{"formula": "HfTi2Pt4Sb4", "sg": "I-42m, No. 121", "xc": "DFT-r2SCAN", "hole effective mass in the ab plane [m_e]": 0.96, "hole mass parallel to the c-axis [m_e]": 1.2}
{"formula": "AgPdZr2F11", "sg": "C2/m, No. 12", "xc": "DFT-r2SCAN", "effective mass of holes in the b direction [m_e]": 2.5}
{"formula": "MgCdP2O7", "sg": "C2", "xc": "DFT-r2SCAN", "effective mass of holes in a direction inclined at 23° to [101] [m_e]": 1.1, "effective mass of holes in the b direction [m_e]": 3.2, "hole effective mass along [10−1] [m_e]": 5.8}
{"formula": "C4H10N14O3", "sg": "P-1, No. 2", "xc": "r2SCAN+rVV10", "hole effective mass along the a axis [m_e]": 2.3, "hole mass 5° off the (010) normal [m_e]": 46}
{"formula": "CaPb2S3", "sg": "Immm, No. 71", "xc": "r2SCAN+rVV10", "effective mass of holes in the b direction [m_e]": 0.20, "hole effective mass along the a axis [m_e]": 0.38, "hole mass parallel to the c-axis [m_e]": 0.47}
{"formula": "Rb3Mg2Br2Cl5", "sg": "I4/mmm", "xc": "r2SCAN+rVV10", "hole effective mass in the ab plane [m_e]": 4.3, "hole mass parallel to the c-axis [m_e]": 2.1}
{"formula": "Ba2AlAmO5", "sg": "P21", "xc": "DFT-r2SCAN", "effective mass of holes in the b direction [m_e]": 34, "hole eff. mass (13° from a) [m_e]": 42}
{"formula": "NaCuGaF6", "sg": "P-31c, No. 163", "xc": "DFT-r2SCAN", "hole effective mass in the ab plane [m_e]": 26}
{"formula": "PdTeO4", "sg": "P21/c", "xc": "DFT-r2SCAN", "effective mass of holes at 6° to the bc-plane normal [m_e]": 1.7, "effective mass of holes in the b direction [m_e]": 2.1, "hole effective mass at 6 degrees from the crystallographic c direction [m_e]": 3.6}
{"formula": "vanadomalayaite (CaVSiO5)", "xc": "r2SCAN+U", "effective mass of holes at 7° to the bc-plane normal [m_e]": 2.1, "effective mass of holes in the b direction [m_e]": 16, "hole effective mass at 7 degrees from the crystallographic c direction [m_e]": 19}
{"formula": "BaLaAgTe2S", "sg": "Cmcm, No. 63", "xc": "r2SCAN+rVV10", "hole effective mass along the a axis [m_e]": 0.56, "effective mass of holes in the b direction [m_e]": 0.73, "hole mass parallel to the c-axis [m_e]": 2.3}
{"formula": "RbPdHBr6", "sg": "P-1, No. 2", "xc": "r2SCAN+rVV10", "effective mass of holes in a direction inclined at 20° to [110] [m_e]": 0.85, "hole effective mass at 9 degrees from the crystallographic c direction [m_e]": 1.8}